First-principles data

| formula | system | theory | remark | Hf 4f7/2 core-level shift with respect to the substrate line [eV] |
|---|---|---|---|---|
| amorphous HfO2 bearing 6.7 OH groups per square nanometer | surface Hf atom (bonded to 6 O, and to Cl of the adsorbate; 3.1 Å below the adsorbate-free surface's top heavy atom) beside the adsorbed product of the step O-H* + O-HfCl3* → (O)2HfCl2* + HCl (earlier: HfCl4 binds at O-H and loses Cl as HCl), coverage = 0.84/nm2 | HSE06 ΔSCF on r2SCAN+rVV10 geometries | its lab check passed, but had no case like this; one small patch, and a learned potential made the glass; the product may have lower forms; less sure for a transition metal in a compound | 0.44 |